Computed values

rVV10 run on Mo2S3Te (space group C2/m), sheet, 1 layer finished: conduction-band effective mass = 0.61 m_e
TPSS run on SnHf₃O₈ (space group P2, no. 3) finished: conduction-band effective mass = 1.07 m_e
HSE06 run on InCdRbIBr₅ (space group P1, no. 1) finished: conduction-band effective mass = 0.55 m_e
r²SCAN run on Sr2Pb4TeSe5 (space group C2) (remark: doubtful) finished: conduction-band effective mass = 0.23 m_e
r²SCAN+D3(BJ) run on Pb₂MgI₆ (space group C2/m, no. 12) finished: conduction-band effective mass = 0.42 m_e
HSE06 run on CuSc₅Se₈ (space group F-43m, no. 216) finished: conduction-band effective mass = 0.59 m_e
rVV10 run on Ge₆SnSe₈ (space group R-3, no. 148), atomically thin sheet, 2-layer-thick film finished: conduction-band effective mass = 0.66 m_e
HISS+SOC run on CdPb₅S₆ (space group P-3m1, no. 164) (remark: doubtful) finished: conduction-band effective mass = 0.29 m_e